Simulation summary

Task: estimate the r²SCAN with HSE06 band edges result for La_Ba in BaSrMgSi₂O₇ in P2₁ (optimal growth conditions for forming the defect) (remark: further charges may be stable).
Answer: energy of defect formation with the Fermi level at the gap centre -0.83 eV